{"formula": "LiNbO3-type ZnTiO3", "sg": "R3c", "xc": "HSEsol", "net magnetic moment [μB/atom]": 0.00}
{"formula": "La4RhSi5O18", "sg": "P1", "xc": "r²SCAN", "remark": "the magnetic order is undecided", "net magnetic moment [μB/atom]": 0.04}
{"formula": "Be2Si2AsP3", "sg": "C2", "case": "hydrogen at an interstitial site", "xc": "the study of a defect (r2SCAN, against HSE06's band edges)", "defect's formation energy in mid-gap, under the growth that favours it [eV]": 1.81}
{"formula": "hexagonal CoO", "xc": "HSE06", "theoretical band gap [eV]": 2.22}
{"formula": "RePt8", "sg": "I4/mmm", "xc": "r²SCAN", "net magnetic moment [μB/atom]": 0.00}
{"formula": "Sr2PdGe3", "sg": "Fmmm", "xc": "r²SCAN", "net magnetic moment [μB/atom]": 0.00}
{"formula": "Ca3N2", "sg": "Ia-3", "xc": "r²SCAN", "net magnetic moment [μB/atom]": 0.00}
{"formula": "PrAg3Te3(11-23) surface", "sg": "R-3", "xc": "r²SCAN", "surface energy [J/m2]": 0.25}
{"formula": "NaZnP", "sg": "P63/mmc", "xc": "r²SCAN", "net magnetic moment [μB/atom]": 0.00}
{"formula": "monticellite (CaMgSiO4)", "sg": "Pnma", "xc": "r²SCAN", "shear modulus [GPa]": 59, "Young's modulus [GPa]": 150, "observed": "shear modulus 55.2 GPa (monticellite (olivine), single crystal, 298 K, isotropic average)"}
{"formula": "Y2CS", "sg": "R-3m", "xc": "QSGW", "theoretical band gap [eV]": 0.66}
{"formula": "zinc-blende AlP", "sg": "F-43m", "xc": "r²SCAN", "volume [Å³/atom]": 20.5}
{"formula": "B2 IrAl(210) surface", "sg": "Pm-3m", "xc": "PBEsol", "work function [eV]": 4.61}
{"formula": "Rb2TiSi3O9", "sg": "P63/m", "xc": "r²SCAN", "formation energy [eV/atom]": -2.97}
{"formula": "Sr2Au3Cd5", "sg": "Ibam", "xc": "r²SCAN", "volume [Å³/atom]": 25.2}
{"formula": "Hf3Nb3N", "sg": "Fd-3m", "xc": "r²SCAN", "shear modulus [GPa]": 61, "Young's modulus [GPa]": 162}
{"formula": "Zr4C3N", "sg": "R-3m", "xc": "OFR2", "net magnetic moment [μB/atom]": 0.00}
{"formula": "AgPtAsS2", "sg": "Cmc21", "xc": "r2SCAN+rVV10", "shear modulus [GPa]": 22, "Young's modulus [GPa]": 63}
{"formula": "Sc2C", "sg": "P-3m1", "case": "no spin", "xc": "r2SCAN+rVV10", "formation energy [eV/atom]": -0.54}
{"formula": "Ca2AlGe2", "sg": "Ibam", "xc": "r²SCAN", "bulk modulus [GPa]": 49}
{"formula": "CuTaO3(10-11) surface", "sg": "R-3c", "xc": "r²SCAN", "surface energy [J/m2]": 0.90}
{"formula": "Gd2Tl(10-10) surface", "sg": "P63/mmc", "xc": "r²SCAN", "surface energy [J/m2]": 1.02}
{"formula": "Mg2SeS", "sg": "P-4m2", "case": "interstitial magnesium", "xc": "r2SCAN, against HSE06's band edges", "defect's deepest level, from the nearer band edge [eV]": 0.65}
{"formula": "Er2SnTe(001) surface", "sg": "I41/amd", "xc": "r2SCAN+rVV10", "work function [eV]": 4.04}
{"formula": "BaCaCu", "sg": "Cmcm", "xc": "r2SCAN+rVV10", "remark": "the magnetic order is undecided", "largest atomic moment [μB]": 0.01, "magnetisation [T]": 0.01, "size of the spin polarisation at Fermi level [%]": 8}
{"formula": "hexagonal Pd2Si", "xc": "r²SCAN", "net magnetic moment [μB/atom]": 0.00}
{"formula": "Pd5HgSe", "sg": "P4/mmm", "xc": "r²SCAN", "formation energy [eV/atom]": -0.23}
{"formula": "Rb2NaSbSe4", "sg": "I-42m", "xc": "r2SCAN+rVV10", "volume [Å³/atom]": 31.3}
{"formula": "MoPt3Si4", "sg": "Pnma", "case": "(118) surface", "xc": "r²SCAN", "surface energy [J/m2]": 1.87}
{"formula": "MgZrN2", "sg": "R-3m", "xc": "r2SCAN+rVV10", "shear modulus [GPa]": 137, "Young's modulus [GPa]": 333}
{"formula": "Zr3CBi(150) surface", "sg": "Cmcm", "xc": "r²SCAN", "surface energy [J/m2]": 1.43}
{"formula": "AgRuTe4", "sg": "P2/m", "xc": "r²SCAN", "bulk modulus [GPa]": 36}